Computed values

## EI fragmentation CoF(NH2) + e⁻ → [NH2]⁺ + CoF + 2e⁻ (gas phase)
CCSD(T)//ωB97X-D3(BJ) results
remark: not checked against measurements; a ground state's spin is unsure
thermochemical threshold energy at 0 K: 14.83 eV

## electron-impact fragmentation of AsOCl2 gas into the cation AsCl2⁺ and the atomic anion O⁻
B2GP-PLYP-D3(BJ)//ωB97X-D3(BJ) results
remark: not checked against measurements
thermochemical threshold energy at 0 K: 10.36 eV

## H⁻ formation via the gas-phase ion-pair process RuH + e → H⁻ + Ru⁺ + e
r2SCAN-D4//ωB97X-D3(BJ) results
remark: not checked against measurements; includes a large, rough spin-orbit shift; an atom's spin-orbit lowering may be too small
thermochemical threshold energy at 0 K: 9.54 eV

## ion-pair production in the gas phase (e + Rh(NH2)(OAc)2 → Rh(OAc)2⁺ + NH2⁻ + e)
r2SCAN-D4//ωB97X-D3(BJ) results
remark: not checked against measurements; a ground state's spin is unsure
thermochemical threshold energy at 0 K: 9.83 eV